Simulation summary

the gas-phase ligand exchange HfF4 + Al(N(CH3)2)3 → Hf(N(CH3)2)F3 + Al(N(CH3)2)2F | ωB97X-D3(BJ) | Hf-N bond length in the first product (bond formed by the reaction): 2.00 Å | Mayer bond order of the first product's new hafnium–nitrogen bond: 1.08 | Hirshfeld partial charge on the Hf atom of the first product: 0.93 e | d(Al–F) of the new bond in the second product: 1.66 Å | MBO of the newly formed Al–F bond in product 2: 1.05 | partial atomic charge of aluminum in the second product (Hirshfeld method): 0.64 e